Calculated properties

r²SCAN+SOC predicts that a two-dimensional structure of ordered WSe0.5Te1.5 in Cm, no. 8 (layer number N = 1) (remark: doubtful) has a conduction band minimum below the vacuum level of 3.51 eV.

HSE06 hybrid DFT predicts that a (11-20)-oriented surface of lutetium oxyselenide (Lu2O2Se) in P-3m1, no. 164 (7.4 Å slab) has a conduction band minimum below the vacuum level of 2.14 eV.

DFT-LDA predicts that the (11-20) surface of CdZn3S2Te2 in P3m1 (8.3 Å film) has a conduction band minimum below the vacuum level of 4.14 eV.

DFT (PBEsol) gives a (0 1 0)-oriented surface of ordered In1.5Al0.5NAs in Cm, no. 8 (5.5 Å slab) a conduction band minimum below the vacuum level of 4.43 eV.